compound & symmetry & functional & result \\
\hline
RbLa2AuS4 & Cmcm & r2SCAN+rVV10 & mean Bader basin volume (Rb) 26.7 Å³; mean Bader basin volume (La) 21.1 Å³; mean Bader basin volume (Au) 23.5 Å³; mean Bader basin volume (S) 30.7 Å³ \\
VMo2Rh3 & Cmmm & DFT (r2SCAN) & mean Bader basin volume (V) 9.8 Å³; mean Bader basin volume (Mo) 13.5 Å³; mean Bader basin volume (Rh) 16.0 Å³ \\